Formula  Symmetry  Case  Functional  Transverse speed of sound in a polycrystal [km/s]  Elastic Debye temperature [K]  experiment
AlInO8Os2  P-1, no. 2  -  MACE-MPA-0 (machine-learned potential)  3.096  462.3  -
Al2Ga3N3O3  Pmm2, no. 25  -  MACE-MPA-0 (machine-learned potential)  3.251  469.4  -
ordered Ba0.25Ca0.75Te  Cmmm, no. 65  -  GGA-PBEsol  2.183  223.2  -
As2BiSc4Te  Cmmm, no. 65  -  PET-MAD-S 1.6 (machine-learned potential)  2.781  320.9  -
Al2InNP2  Imm2, no. 44  -  r²SCAN  3.863  486.3  -
FeNb2Ti2V  C2/m, no. 12  -  PET-OMat-S (machine-learned potential)  3.035  400.2  -
CdPSbSr2  Cmc2_1, no. 36  -  GGA-PBEsol  2.254  241.9  -
ReRh2  Immm, no. 71  -  HSE  3.550  491.0  -
Ca2InSbO6  C2/m  -  GGA-PBEsol  3.414  488.4  -
BiLaO8V2  I-4m2, no. 119  -  GGA-PBEsol  2.510  344.5  -
CsNaK2I4  P2/m  -  GGA-PBEsol  1.280  120.6  -
hexagonal close-packed Pb  -  initial space group C2/m  DFT-LDA  1.085  118.7  Pb (Fm-3m): transverse speed of sound = 0.7 km/s (isotropic); Pb (fcc, Fm-3m): Debye temperature = 102 K (calorimetric, from low-temperature heat capacity)
NaLi2Nb3O6  Cm  -  MACE-MPA-0 (machine-learned potential)  3.633  550.2  -
Ba2SrGa3  P-1  -  PET-OMAD-S (machine-learned potential)  1.710  170.7  -
PbSeSn2Te3Zn  Amm2, no. 38  -  PET-MAD-S 1.6 (machine-learned potential)  1.431  149.7  -
Na2SnZrSe3S  Pm  -  GGA-PBEsol  2.373  273.1  -